PBE gives a (10-10)-oriented surface of In5GaP6 (P31m) (18.7 Å film) a mean NN distance of 2.491 Å, a film thickness measured between the outermost atomic centers of 17.17 Å and a minimum interatomic distance of 2.388 Å.
PBEsol predicts that a (010)-oriented surface of ordered W0.5Mo0.5Ge0.5Si1.5 (Amm2) (9.1 Å film) has a mean NN distance of 2.532 Å, a film thickness measured between the outermost atomic centers of 7.260 Å and a minimum interatomic distance of 2.494 Å.
PBE gives a (11-20)-oriented surface of Si2CGe (R3m) (5.2 Å film) a mean NN distance of 2.007 Å, a film thickness measured between the outermost atomic centers of 4.768 Å and a minimum interatomic distance of 1.810 Å.
PBEsol gives a (001)-oriented surface of Mg2ZnO3 (I4/mmm) (12.7 Å film) a mean NN distance of 2.099 Å, a film thickness measured between the outermost atomic centers of 10.65 Å and a minimum interatomic distance of 2.073 Å.
PBE predicts that a (11-20)-oriented surface of ordered Hf0.5Ti0.5N (P-6m2) (9.2 Å film) has a mean NN distance of 2.095 Å, a film thickness measured between the outermost atomic centers of 7.665 Å and a minimum interatomic distance of 1.961 Å.
PBEsol gives the (11-20) surface of TiCrC2 (R-3m) (8.8 Å film) (remark: doubtful) a mean NN distance of 1.983 Å, a film thickness measured between the outermost atomic centers of 7.486 Å and a minimum interatomic distance of 1.858 Å.
PBEsol predicts that a (001)-oriented surface of rutile-type PdF2 (3.5 Å film) has a mean NN distance of 1.931 Å, a film thickness measured between the outermost atomic centers of 1.576 Å and a minimum interatomic distance of 1.931 Å.
PBEsol predicts that the (111) surface of L12 Fe3Pt (Pm-3m) (6.4 Å film) has a mean NN distance of 2.590 Å, a film thickness measured between the outermost atomic centers of 4.296 Å and a minimum interatomic distance of 2.575 Å.
PBEsol predicts that a (100)-oriented surface of ordered Hf0.5Zr0.5O2 (P21) (5.0 Å film) has a mean NN distance of 1.990 Å, a film thickness measured between the outermost atomic centers of 4.174 Å and a minimum interatomic distance of 1.922 Å.
PBE predicts that a (11-20)-oriented surface of PtTe (R-3m) (4.0 Å film) has a mean NN distance of 2.495 Å, a film thickness measured between the outermost atomic centers of 2.057 Å and a minimum interatomic distance of 2.495 Å.
PBE+D3(BJ) predicts that a sheet of ZrTe2 (P-3m1) (4 layers) has a mean NN distance of 2.890 Å, a vertical height h between the lowest and highest atoms of 23.39 Å and an average interlayer spacing of 6.574 Å.
PBE predicts that a (11-20)-oriented surface of ScTaC2 (R-3m) (9.6 Å film) has a mean NN distance of 2.143 Å, a film thickness measured between the outermost atomic centers of 7.944 Å and a minimum interatomic distance of 2.052 Å.
PBEsol predicts that a (100)-oriented surface of CsSrBr3 (Pnma) (8.4 Å film) has a mean NN distance of 3.039 Å, a film thickness measured between the outermost atomic centers of 7.128 Å and a minimum interatomic distance of 2.877 Å.
PBE gives a (111)-oriented surface of bcc Fe (Im-3m) (6.5 Å film) a mean NN distance of 2.402 Å, a film thickness measured between the outermost atomic centers of 5.625 Å and a minimum interatomic distance of 2.394 Å.
LDA gives a (111) film of Au (about 12 Å thick, with Pt for the outermost Au) a mean NN distance of 2.808 Å, a vertical height h between the lowest and highest atoms of 9.137 Å and a distance from a substituted site to the nearest host atom in the film of 2.799 Å.
PBEsol gives the (001) surface of Nb2VSi6 (C222) (19.5 Å film) a mean NN distance of 2.518 Å, a film thickness measured between the outermost atomic centers of 17.27 Å and a minimum interatomic distance of 2.487 Å.
PBE predicts that a (11-20)-oriented surface of LiBiO3 (R-3c) (8.2 Å film) has a mean NN distance of 1.975 Å, a film thickness measured between the outermost atomic centers of 7.518 Å and a minimum interatomic distance of 1.856 Å.
PBEsol predicts that a (11-20)-oriented surface of ordered Cd0.2Zn0.8S0.8Se0.2 (R3m) (3.9 Å film) has a mean NN distance of 2.277 Å, a film thickness measured between the outermost atomic centers of 2.591 Å and a minimum interatomic distance of 2.237 Å.
PBEsol predicts that a two-dimensional structure of Mo2WTe6 has a mean NN distance of 2.701 Å, a vertical height h between the lowest and highest atoms of 3.609 Å, an a of 6.037 Å, a mean separation ⟨d⟩ between molybdenum and its 6 closest neighbors of 2.701 Å and a mean separation ⟨d⟩ between tungsten and its 6 closest neighbors of 2.707 Å.
PBEsol predicts that a (111)-oriented surface of body-centered cubic Ta (7.6 Å film) has a mean NN distance of 2.681 Å, a film thickness measured between the outermost atomic centers of 6.019 Å and a minimum interatomic distance of 2.598 Å.
r2SCAN gives a (010)-oriented surface of InAl2Sb3 (Imm2) (6.7 Å film) a mean NN distance of 2.698 Å, a film thickness measured between the outermost atomic centers of 5.138 Å and a minimum interatomic distance of 2.664 Å.
PBE predicts that the (100) surface of PtNiSi2 (Pmn21) (5.3 Å film) has a mean NN distance of 2.306 Å, a film thickness measured between the outermost atomic centers of 3.363 Å and a minimum interatomic distance of 2.248 Å.
PBEsol predicts that a (110)-oriented surface of HfSnS4 (Imma) (5.1 Å film) has a mean NN distance of 2.399 Å, a film thickness measured between the outermost atomic centers of 3.487 Å and a minimum interatomic distance of 2.367 Å.
PBEsol gives a (100)-oriented surface of LaMnRuSi2 (I-4m2) (8.1 Å film) a mean NN distance of 2.503 Å, a film thickness measured between the outermost atomic centers of 6.148 Å and a minimum interatomic distance of 2.330 Å.